Computed values

formula  system  theory  mean Zn-C bond length [Å]  shortest nonbonded H...H distance between molecules [Å]  closest intermolecular C···H contact [Å]  shortest nonbonded C...C distance between molecules [Å]  closest intermolecular Zn···C contact [Å]
solid Zn(tBu)2  molecular crystal, space group Pnma, 4 formula units per primitive cell  rev-vdW-DF2  1.985  2.30  2.90  3.67  3.76